Computed values

We ran r2SCAN meta-GGA on BeAg2SnTe2Se2 [C2] and found that its formation energy from the elements is -0.34 eV atom⁻¹.

When monoclinic aluminum orthoniobate is calculated with PET-OMAD-S (machine-learned potential), the mean atomic volume is 11.8 Å³/atom.

When Rb2KPdCl6 [I4/m] is calculated with PET-MAD-S 1.6 (machine-learned potential), the bulk modulus is 21 GPa.

We ran HSE12s on PdNb2S4Se2 [C2/m] (+0.5% uniaxial strain along [010]) and found that its mean density of states in a window of roughly ±0.2 eV centred on EF is 0.137 states/eV per atom.

We ran r²SCAN+D3(BJ) on BeS [P-3m1] (-1% biaxial strain in the (0001) plane) (remark: without LO-TO splitting) and found that its maximum zone-center phonon frequency (no LO-TO splitting) is 621 cm-1.

When ordered Cd0.25Zn0.75Se0.75Te0.25 [P3m1] ([11-20] axis strained uniaxially by -0.75%) is calculated with B1WC, the calculated E_gap is 0.62 eV.

We ran HSE06 hybrid DFT on CuGeAsTe [R3m] and found that its mean density of states in a window of roughly ±0.2 eV centred on EF is 0.175 states/eV per atom and its average Fermi velocity is 4.589 10⁵ m/s.

When TaMo [C2/m] is calculated with MACE-MPA-0 (machine-learned potential), the mean atomic volume is 16.8 Å³/atom.

We ran PBEsol+DMFT on orthorhombic copper metagermanate (ε = -1.5% along [010], all other strain components zero) (remark: not the ground state) and found that its largest paramagnetic-state d-shell local moment at long times is 0.858 Bohr magnetons and its maximum equal-time d-shell moment is 0.938 Bohr magnetons.

When Nb6IrPd [I4/mmm] is calculated with DFT (PBEsol), the mean density of states in a window of roughly ±0.2 eV centred on EF is 1.027 states/eV per atom, the Hill-averaged shear modulus GH is 46.79 GPa, the Hill-averaged Young's modulus is 130.7 GPa, the C11 is 285.5 GPa, the C12 is 192.0 GPa and the C13 is 157.0 GPa.

When SrAg5 [F-43m] (under an applied pressure of 2 GPa) is calculated with HISS, the lowest zone-center optical phonon frequency (negative if imaginary) is 55.50 cm-1.

We ran DFT-LDA on T2-MgAl2C2 (remark: doubtful: it includes the strain energy of another functional's geometry) and found that its formation energy from the elements is -0.11 eV atom⁻¹.